DFT results

* CdSiN2 (Pna21): the study of doping limits (r2SCAN, against HSE06's band edges) n-type doping limit below the conduction-band bottom -0.07 eV, p-type doping limit above the valence-band top 0.30 eV, lower doping limit -0.07 eV
* tetragonal Cl2 O5 Sr2 Ti2 (I4/mmm, No. 139): the study of doping limits (r2SCAN+rVV10, against HSE06's band edges) n-type doping limit below the conduction-band bottom 0.12 eV
* BaSnS2 (P21/c): the study of doping limits (r2SCAN+rVV10, against HSE06's band edges) n-type doping limit below the conduction-band bottom 0.453 eV
* antifluorite Mg2C: the study of doping limits (r2SCAN, against HSE06's band edges) n-type doping limit below the conduction-band bottom -0.05 eV, p-type doping limit above the valence-band top 0.19 eV
* rhombohedral Ga2 S3 (R-3c, No. 167): the study of doping limits (r2SCAN+rVV10, against HSE06's band edges) n-type doping limit below the conduction-band bottom 0.01 eV, p-type doping limit above the valence-band top 0.50 eV
* rhombohedral Mg1 O6 Ti2 Zn1 (R3, No. 146): the study of doping limits (r2SCAN, against HSE06's band edges) n-type doping limit below the conduction-band bottom 0.746 eV, p-type doping limit above the valence-band top 2.16 eV
* luzonite-type In3GaAs4 (P-43m, No. 215): the study of doping limits (r2SCAN+rVV10, against HSE06's band edges) n-type doping limit below the conduction-band bottom -0.96 eV, p-type doping limit above the valence-band top -0.59 eV, lower doping limit -0.96 eV
* monoclinic Cd1 P1 Sb1 (C2, No. 5): the study of doping limits (r2SCAN+rVV10, against HSE06's band edges) n-type doping limit below the conduction-band bottom -0.39 eV, p-type doping limit above the valence-band top 0.01 eV, higher doping limit 0.01 eV
* pyrite-type MgSe2: the study of doping limits (r2SCAN, against HSE06's band edges) n-type doping limit below the conduction-band bottom 0.82 eV, p-type doping limit above the valence-band top -0.10 eV, lower doping limit -0.10 eV
* tetragonal Ga2 Se1 Si1 (I-42d, No. 122): the study of doping limits (r2SCAN, against HSE06's band edges) n-type doping limit below the conduction-band bottom 0.487 eV, p-type doping limit above the valence-band top 0.34 eV
* orthorhombic Ag1 P1 S1 (Pnma, No. 62): the study of doping limits (r2SCAN, against HSE06's band edges) n-type doping limit below the conduction-band bottom 0.061 eV, p-type doping limit above the valence-band top -0.71 eV
* alpha-SnS: the study of doping limits (r2SCAN+rVV10, against HSE06's band edges) n-type doping limit below the conduction-band bottom 0.077 eV, p-type doping limit above the valence-band top -0.44 eV
* In2SnSe4 (C2/m): the study of doping limits (r2SCAN+rVV10, against HSE06's band edges) n-type doping limit below the conduction-band bottom 0.10 eV, p-type doping limit above the valence-band top -0.17 eV, lower doping limit -0.17 eV
* trigonal Ca9 O2 Pb3 (P-3m1, No. 164): the study of doping limits (r2SCAN, against HSE06's band edges) n-type doping limit below the conduction-band bottom -0.16 eV, p-type doping limit above the valence-band top -0.41 eV
* tetragonal Ag2 K1 S4 Sb1 (I-42m, No. 121): the study of doping limits (r2SCAN, against HSE06's band edges) n-type doping limit below the conduction-band bottom 0.53 eV
* tetragonal Be1 Cd1 Ge2 P4 (I-4, No. 82): the study of doping limits (r2SCAN, against HSE06's band edges) n-type doping limit below the conduction-band bottom 0.161 eV, p-type doping limit above the valence-band top 0.25 eV
* tetragonal Be1 Cd4 Te5 (I-4, No. 82): the study of doping limits (r2SCAN+rVV10, against HSE06's band edges) n-type doping limit below the conduction-band bottom 0.196 eV, p-type doping limit above the valence-band top -0.38 eV
* orthorhombic Sr2Si (Pnma, No. 62): the study of doping limits (r2SCAN, against HSE06's band edges) n-type doping limit below the conduction-band bottom -0.70 eV, p-type doping limit above the valence-band top -0.02 eV, lower doping limit -0.70 eV
* tetragonal In1 K1 Te2 (I4/mcm, No. 140): the study of doping limits (r2SCAN+rVV10, against HSE06's band edges) n-type doping limit below the conduction-band bottom -0.401 eV
* MgP2 (Pna21): the study of doping limits (r2SCAN, against HSE06's band edges) n-type doping limit below the conduction-band bottom -0.28 eV, p-type doping limit above the valence-band top -0.07 eV
* ZnIn2Te4 (I-4): the study of doping limits (r2SCAN+rVV10, against HSE06's band edges) n-type doping limit below the conduction-band bottom 0.35 eV, p-type doping limit above the valence-band top 0.46 eV
* tetragonal Cu2 Mg1 S4 Sn1 (I-42m, No. 121): the study of doping limits (r2SCAN+rVV10, against HSE06's band edges) n-type doping limit below the conduction-band bottom 0.69 eV, p-type doping limit above the valence-band top 0.17 eV
* zinc blende AlAs: the study of doping limits (r2SCAN+rVV10, against HSE06's band edges) n-type doping limit below the conduction-band bottom -0.56 eV, p-type doping limit above the valence-band top -0.34 eV
* monazite-type NdAsO4: the study of doping limits (r2SCAN, against HSE06's band edges) n-type doping limit below the conduction-band bottom 1.25 eV, p-type doping limit above the valence-band top 1.68 eV, lower doping limit 1.25 eV
* monoclinic Cu2 Ga2 S1 Se3 (C2, No. 5): the study of doping limits (r2SCAN, against HSE06's band edges) n-type doping limit below the conduction-band bottom 0.50 eV, p-type doping limit above the valence-band top -0.31 eV
* trigonal Cu1 La1 P2 Zn1 (P3m1, No. 156): the study of doping limits (r2SCAN, against HSE06's band edges) n-type doping limit below the conduction-band bottom -0.134 eV, p-type doping limit above the valence-band top 0.04 eV
* monoclinic Ba1 O6 Sr5 (C2/m, No. 12): the study of doping limits (r2SCAN, against HSE06's band edges) n-type doping limit below the conduction-band bottom -0.09 eV, p-type doping limit above the valence-band top 0.23 eV
* tetragonal As1 In2 P1 (P-4m2, No. 115): the study of doping limits (r2SCAN, against HSE06's band edges) n-type doping limit below the conduction-band bottom -1.15 eV, p-type doping limit above the valence-band top -0.50 eV, higher doping limit -0.50 eV
* orthorhombic Cu3 P1 S4 (Pmn21, No. 31): the study of doping limits (r2SCAN, against HSE06's band edges) n-type doping limit below the conduction-band bottom 1.069 eV, p-type doping limit above the valence-band top -1.14 eV
* monoclinic N3 Sr2 Ta1 (C2/c, No. 15): the study of doping limits (r2SCAN+rVV10, against HSE06's band edges) n-type doping limit below the conduction-band bottom -0.23 eV, p-type doping limit above the valence-band top 0.43 eV, higher doping limit 0.43 eV
* triclinic Ba1 Ga2 Ge1 Se6 (P1, No. 1): the study of doping limits (r2SCAN, against HSE06's band edges) n-type doping limit below the conduction-band bottom 1.13 eV, p-type doping limit above the valence-band top 0.88 eV, higher doping limit 1.13 eV
* Ag2CdSiTe4 (Pc): the study of doping limits (r2SCAN, against HSE06's band edges) n-type doping limit below the conduction-band bottom 0.80 eV, p-type doping limit above the valence-band top 0.10 eV, higher doping limit 0.80 eV